Calculated properties

PBEsol ΔSCF on r²SCAN+rVV10 geometries gives a surface Pd atom (bonded to 9 Pd, and to C of the adsorbate; 0.1 Å above the adsorbate-free surface's top heavy atom) beside reacted MgCp2 (split into C5H5Mg (on Pd) and C5H5 (on Pd)) on clean Pd(111) (coverage 0.95 per nm²) (remark: its lab check passed, but had no case like this; other products may be lower) a Pd 3d5/2 core-level binding energy relative to EF (calibrated against one experimental peak) of 335.60 eV and a Pd 3d5/2 core-level shift with respect to the substrate line of 0.52 eV.